formula & system & functional & remark & result \\
\hline
the gas-phase insertion WOF4 + SiCl2 → WO(SiCl2F)F3 & - & transition-state theory with Eckart tunneling on ωB97M-V//ωB97X-D3(BJ) & this method missed its lab check on rates; overstated, as the saddle lies below the reactants; may be far slower at low pressure & log10(k∞/k_coll) at 100 °C -4.1; log10(k∞/k_coll) at 200 °C -4.4; log10(k∞/k_coll) at 300 °C -4.5; log10(k∞/k_coll) at 400 °C -4.6 \\
SnCl4 + CH3 → SnCl3 + CH3Cl (abstraction, gas phase) & - & transition-state theory with Eckart tunneling on ωB97M-V//ωB97X-D3(BJ) & - & log10(k∞/k_coll) at 100 °C -10.3; log10(k∞/k_coll) at 200 °C -8.9; log10(k∞/k_coll) at 300 °C -7.9; log10(k∞/k_coll) at 400 °C -7.2 \\
amorphous SiO2 with 4.1 OH/nm² & reaction Ru(PhEt)(Et-chd) → Ru(PhEt)* + Et-chd (Ru(PhEt)(Et-chd) = (1-ethyl-1,4-cyclohexadiene)(ethylbenzene)ruthenium) at a full inhibitor layer of acetic acid (bound by AcOH + OH* → C2H3O2* + H2O; 3.4 per nm²), less one molecule per cell,, at a gas pressure of 10 Pa, in a 1.45 nm² simulation cell & transition-state theory on r2SCAN+rVV10 & not checked against measurements; from a constrained structure, not a true saddle; one patch of a glass that a learned potential made; the constraint may raise the top; the slab has a lower form; the true top may be higher; with estimated vibrations & log10 of the fraction of impinging molecules that react at 250 °C -23.1 \\
gas-phase addition pathway from MoO2Cl2 + HCl to MoO(OH)Cl3 & - & transition-state theory with Eckart tunneling on ωB97M-V//ωB97X-D3(BJ) & not checked against measurements; part of the path wasn't followed, so the barrier may be higher; may be far slower at low pressure & log10(k∞/k_coll) at 100 °C -13.4; log10(k∞/k_coll) at 200 °C -11.5; log10(k∞/k_coll) at 300 °C -10.2; log10(k∞/k_coll) at 400 °C -9.3 \\
amorphous HfO2 with 6.7 OH per nm², carrying the product of O-H* + MoO2Cl2 → O-MoO2Cl* + HCl & reaction MoO2Cl* + H2 → MoHO2* + HCl, 1.19 nm² cell, gas at 10 Pa & transition-state theory on optB88-vdW//r2SCAN+rVV10 & not checked against measurements; no saddle was found; one patch of a glass that a learned potential made & log10 of the fraction of impinging molecules that react at 250 °C -14.7 \\
clean W(110) & reaction SiH2I2 → SiH2I* + I* at a full inhibitor layer of (dimethylamino)trimethylsilane (bound by SiMe3(NMe2) → SiC5H14N* + ½ H2; 2.0 per nm²), less one molecule per cell,, at a gas pressure of 10 Pa, in a 1.48 nm² simulation cell & transition-state theory on rev-vdW-DF2//r2SCAN+rVV10 & not checked against measurements; an upper limit; with estimated vibrations & log10 of the fraction of impinging molecules that react at 400 °C 0.0 \\
gas-phase protolysis Rh(C2H4)2Cp + CH3OH → Rh(C2H4)2(CH3O) + CpH & - & transition-state theory with Eckart tunneling on ωB97M-V//ωB97X-D3(BJ) & this method missed its lab check on rates & log10(k∞/k_coll) at 100 °C -24.4; log10(k∞/k_coll) at 200 °C -20.5; log10(k∞/k_coll) at 300 °C -17.9; log10(k∞/k_coll) at 400 °C -16.1 \\
gas-phase reaction MoO2Br2 + cyclo[NHSiH2NHSiH2] → MoO2(NHSiH2NHSiH2Br)Br & second reactant: a molecular model of a silazane ring of two Si; surface modeled: silicon nitride & transition-state theory with Eckart tunneling on ωB97M-V//ωB97X-D3(BJ) & not checked against measurements; a structure keeps a stray imaginary mode; overstated, as the saddle lies below the reactants & log10(k∞/k_coll) at 100 °C -6.1; log10(k∞/k_coll) at 200 °C -6.2; log10(k∞/k_coll) at 300 °C -6.2; log10(k∞/k_coll) at 400 °C -6.2 \\
clean Mo(110) & reaction Mo(PhEt)2 → C16H19Mo* + H* (by C-H scission; Mo(PhEt)2 = bis(ethylbenzene)molybdenum), at a gas pressure of 10 Pa, in a 1.12 nm² simulation cell & transition-state theory on rev-vdW-DF2//r2SCAN+rVV10 & this method missed its lab check on sticking probabilities; a lower path may exist; a structure isn't fully relaxed; crowded by its periodic images & log10 of the fraction of impinging molecules that react at 250 °C 0.0 \\
(0001)-oriented wurtzite ZnO with a hydroxyl-terminated surface carrying 5.6 bridged OH groups/nm² & reaction Hf(NMe2)4 → Hf(NMe2)3* + NMe2* (with further changes of bonds; Hf(NMe2)4 = tetrakis(dimethylamido)hafnium), at a gas pressure of 10 Pa, in a 1.08 nm² simulation cell & transition-state theory on optB88-vdW//r2SCAN+rVV10 & r2SCAN+rVV10 missed its lab check on sticking probabilities; crowded by its periodic images; the polar slab has an unscreened field; the saddle may be that of another motion; with estimated vibrations & log10 of the fraction of impinging molecules that react at 250 °C 0.0 \\
bare Ru(0001) & reaction MoO2Br2 → MoO2Br* + Br*, 1.01 nm² cell, gas at 10 Pa & transition-state theory on rev-vdW-DF2//r2SCAN+rVV10 & this method missed its lab check on sticking probabilities; an upper limit; no saddle was found & log10 of the fraction of impinging molecules that react at 250 °C 0.0 \\
the gas-phase reaction MoOF4 + Si(OH)(CH3)(OSiH3)2 → Mo(OSi(CH3)(OSiH3)2)(OH)F4 & second reactant: a molecular model of a silanol beside a methyl; surface modeled: a low-k organosilicate & transition-state theory with Eckart tunneling on ωB97M-V//ωB97X-D3(BJ) & not checked against measurements & log10(k∞/k_coll) at 100 °C -18.4; log10(k∞/k_coll) at 200 °C -16.1; log10(k∞/k_coll) at 300 °C -14.6; log10(k∞/k_coll) at 400 °C -13.5 \\
hydroxylated monoclinic ZrO2(-111), with 4.5 bridging OH per nm² & reaction OH* + BuPO3H2 → O2P(OH)Bu* + H2O (BuPO3H2 = butylphosphonic acid), 1.33 nm² cell, gas at 10 Pa & transition-state theory on HSE06-D3(BJ)//r2SCAN+rVV10 & r2SCAN+rVV10 missed its lab check on sticking probabilities; an upper limit; no saddle was found; with estimated vibrations & log10 of the fraction of impinging molecules that react at 250 °C 0.0 \\
the gas-phase ligand exchange MoO2Br2 + SiH2I2 → MoO2BrI + SiH2BrI & - & transition-state theory with Eckart tunneling on ωB97M-V//ωB97X-D3(BJ) & not checked against measurements & log10(k∞/k_coll) at 100 °C -19.8; log10(k∞/k_coll) at 200 °C -16.9; log10(k∞/k_coll) at 300 °C -15.0; log10(k∞/k_coll) at 400 °C -13.6 \\
gas-phase reaction Si(CH3)3(OCH3) + Si(O)(OSiH3)3 → Si(CH2)(CH3)2(OCH3) + Si(OH)(OSiH3)3 & second reactant: a molecular model of a non-bridging oxygen, which is an Si-O radical; surface modeled: silica & transition-state theory with Eckart tunneling on ωB97M-V//ωB97X-D3(BJ) & not checked against measurements; overstated, as the saddle lies below the reactants & log10(k∞/k_coll) at 100 °C -5.4; log10(k∞/k_coll) at 200 °C -6.0; log10(k∞/k_coll) at 300 °C -6.4; log10(k∞/k_coll) at 400 °C -6.6 \\
the gas-phase addition MoOF4 + HI → Mo(OH)F4I & - & transition-state theory with Eckart tunneling on ωB97M-V//ωB97X-D3(BJ) & not checked against measurements; may be far slower at low pressure & log10(k∞/k_coll) at 100 °C -21.2; log10(k∞/k_coll) at 200 °C -17.6; log10(k∞/k_coll) at 300 °C -15.2; log10(k∞/k_coll) at 400 °C -13.4 \\
silyl-transfer reaction Zn(C2H5)2 + SiH2Cl2 → Zn(SiHCl2)(C2H5) + C2H6 in the gas phase & - & transition-state theory with Eckart tunneling on ωB97M-V//ωB97X-D3(BJ) & not checked against measurements & log10(k∞/k_coll) at 100 °C -26.2; log10(k∞/k_coll) at 200 °C -22.0; log10(k∞/k_coll) at 300 °C -19.2; log10(k∞/k_coll) at 400 °C -17.2 \\
gas-phase abstraction Ir(acac)(CO)2 + NH2 → Ir(CH3C(O)CHC(CH2)O)(CO)2 + NH3 & acac: acetylacetonate & transition-state theory with Eckart tunneling on ωB97M-V//ωB97X-D3(BJ) & not checked against measurements & log10(k∞/k_coll) at 100 °C -7.2; log10(k∞/k_coll) at 200 °C -6.7; log10(k∞/k_coll) at 300 °C -6.3; log10(k∞/k_coll) at 400 °C -5.9 \\
gas-phase reaction HfCp2Cl2 + C6H5OH → Hf(OC6H5)Cp2Cl + HCl & second reactant: a molecular model of a phenolic hydroxyl; surface modeled: an oxidised carbon mask, or a resist & transition-state theory with Eckart tunneling on ωB97M-V//ωB97X-D3(BJ) & not checked against measurements & log10(k∞/k_coll) at 100 °C -9.6; log10(k∞/k_coll) at 200 °C -9.2; log10(k∞/k_coll) at 300 °C -8.9; log10(k∞/k_coll) at 400 °C -8.7 \\
gas-phase ligand exchange Ir(MeCp)(chd) + AlH3 → IrH(chd) + AlH2(MeCp) & chd: 1,3-cyclohexadiene & transition-state theory with Eckart tunneling on ωB97M-V//ωB97X-D3(BJ) & not checked against measurements; in ωB97M-V at 300 °C it's limited by the products' separation, so only an upper bound & log10(k∞/k_coll) at 100 °C -20.1; log10(k∞/k_coll) at 200 °C -15.2; log10(k∞/k_coll) at 300 °C -12.1; log10(k∞/k_coll) at 400 °C -9.9 \\
a-Si3N4 with an areal density of 4.3 per nm² for NH2 and 4.3 per nm² for NH & reaction [C5H7O2]* + Ru(chd)(CO)3 → [C5H7O2]Ru(chd)(CO)2* + CO (Ru(chd)(CO)3 = tricarbonyl(1,3-cyclohexadiene)ruthenium) at a full inhibitor layer of acetylacetone (enol) (bound by Hacac + NH2* → C5H7O2* + NH3; 3.4 per nm²), at a gas pressure of 10 Pa, in a 1.16 nm² simulation cell & transition-state theory on rev-vdW-DF2//r2SCAN+rVV10 & not checked against measurements; its edge-sharing tetrahedra may be unusually reactive; no saddle was found; one patch of a glass that a learned potential made; the products lie above the transition state; the slab has a lower form; with estimated vibrations & log10 of the fraction of impinging molecules that react at 250 °C -11.9 \\
formation of Ti(N(CH3)2)I3 and SiH3I from TiI4 and SiH3N(CH3)2 by gas-phase ligand exchange & - & transition-state theory with Eckart tunneling on ωB97M-V//ωB97X-D3(BJ) & not checked against measurements & log10(k∞/k_coll) at 100 °C -14.2; log10(k∞/k_coll) at 200 °C -12.5; log10(k∞/k_coll) at 300 °C -11.4; log10(k∞/k_coll) at 400 °C -10.5 \\
the gas-phase protolysis Cu(iPr-amd) + N2H4 → Cu(NH2NH) + HiPr-amd & HiPr-amd: N,N'-diisopropylacetamidine, iPr-amd: N,N'-diisopropylacetamidinate & transition-state theory with Eckart tunneling on ωB97M-V//ωB97X-D3(BJ) & this method missed its lab check on rates; in ωB97M-V at 300 °C it's limited by the products' separation, so only an upper bound; overstated, as the saddle lies below the reactants; the pair may be trapped as a complex & log10(k∞/k_coll) at 100 °C -9.8; log10(k∞/k_coll) at 200 °C -7.5; log10(k∞/k_coll) at 300 °C -6.0; log10(k∞/k_coll) at 400 °C -4.9 \\
silyl-transfer reaction Ir(CH2CHCH2)(CO)3 + SiH4 → Ir(SiH3)(CO)3 + CH3CHCH2 in the gas phase & - & transition-state theory with Eckart tunneling on ωB97M-V//ωB97X-D3(BJ) & not checked against measurements; part of the path wasn't followed, so the barrier may be higher; one step's saddle wasn't found in DFT & log10(k∞/k_coll) at 100 °C -11.6; log10(k∞/k_coll) at 200 °C -10.0; log10(k∞/k_coll) at 300 °C -8.9; log10(k∞/k_coll) at 400 °C -8.0 \\
gas-phase reaction TaBr5 + HCl → TaBr4Cl + HBr & - & transition-state theory with Eckart tunneling on ωB97M-V//ωB97X-D3(BJ) & this method missed its lab check on rates & log10(k∞/k_coll) at 100 °C -6.7; log10(k∞/k_coll) at 200 °C -6.1; log10(k∞/k_coll) at 300 °C -5.7; log10(k∞/k_coll) at 400 °C -5.4 \\
homogeneous gas-phase reaction of MoO2Cl2 with SiH3N(CH3)2 producing MoO2(N(CH3)2)Cl with release of SiH3Cl & - & transition-state theory with Eckart tunneling on ωB97M-V//ωB97X-D3(BJ) & not checked against measurements & log10(k∞/k_coll) at 100 °C -9.5; log10(k∞/k_coll) at 200 °C -8.9; log10(k∞/k_coll) at 300 °C -8.5; log10(k∞/k_coll) at 400 °C -8.2 \\
amorphous Ta2O5 with 4.7 OH per nm² & reaction O-H* + Mo(NtBu)2(NMe2)2 → O-Mo(NtBu)2(NMe2)* + HNMe2 (Mo(NtBu)2(NMe2)2 = bis(tert-butylimido)bis(dimethylamido)molybdenum), 1.27 nm² cell, gas at 10 Pa & transition-state theory on HSE06-D3(BJ)//r2SCAN+rVV10 & r2SCAN+rVV10 missed its lab check on sticking probabilities; a lower, reacted state exists; an upper limit; no saddle was found; one patch of a glass that a learned potential made; the slab has a lower form & log10 of the fraction of impinging molecules that react at 250 °C 0.0 \\
vapor-phase oxidative addition (OA) step RhCl(PF3)2 + CH3OH → RhH(CH3O)Cl(PF3)2 & - & transition-state theory with Eckart tunneling on ωB97M-V//ωB97X-D3(BJ) & this method missed its lab check on rates; may be far slower at low pressure & log10(k∞/k_coll) at 100 °C -15.8; log10(k∞/k_coll) at 200 °C -13.6; log10(k∞/k_coll) at 300 °C -12.2; log10(k∞/k_coll) at 400 °C -11.1 \\
insertion channel of the gas-phase SiF2 + MoO2Br2 reaction leading to MoO2(SiBrF2)Br & - & transition-state theory with Eckart tunneling on ωB97M-V//ωB97X-D3(BJ) & this method missed its lab check on rates; a lower saddle may exist; part of the path wasn't followed, so the barrier may be higher; may be far slower at low pressure & log10(k∞/k_coll) at 100 °C -5.9; log10(k∞/k_coll) at 200 °C -5.8; log10(k∞/k_coll) at 300 °C -5.6; log10(k∞/k_coll) at 400 °C -5.6 \\
gas-phase reaction of Zn(C2H5)2 with CH3CH(CH3)OH to form Zn(CH3CH(CH3)O)(C2H5) by proton transfer and C2H6 elimination & - & transition-state theory with Eckart tunneling on ωB97M-V//ωB97X-D3(BJ) & this method missed its lab check on rates & log10(k∞/k_coll) at 100 °C -14.0; log10(k∞/k_coll) at 200 °C -12.6; log10(k∞/k_coll) at 300 °C -11.6; log10(k∞/k_coll) at 400 °C -10.8 \\
the gas-phase reaction Mo(cyclo[CH2CHCHCHCHCHCH])(CO)2 + Si(NH2)4 → MoH(cyclo[CH2CHCHCHCHCHCH])(NHSi(NH2)3)(CO)2 & second reactant: a molecular model of an amino group; surface modeled: silicon nitride & transition-state theory with Eckart tunneling on ωB97M-V//ωB97X-D3(BJ) & not checked against measurements & log10(k∞/k_coll) at 100 °C -9.7; log10(k∞/k_coll) at 200 °C -9.0; log10(k∞/k_coll) at 300 °C -8.4; log10(k∞/k_coll) at 400 °C -8.0 \\
clean (100) surface of TiN & reaction Mo(C6H6)2 → C12H11Mo* + H* (by C-H scission, on the surface's metal atoms) at a full inhibitor layer of bis(dimethylamino)dimethylsilane (bound by SiMe2(NMe2)2 → SiC4H12N* + C2H6N*; 1.1 per nm²), at a gas pressure of 10 Pa, in a 1.78 nm² simulation cell & transition-state theory on rev-vdW-DF2//r2SCAN+rVV10 & not checked against measurements; a structure isn't fully relaxed; from a constrained structure, not a true saddle; with estimated vibrations & log10 of the fraction of impinging molecules that react at 250 °C -17.6 \\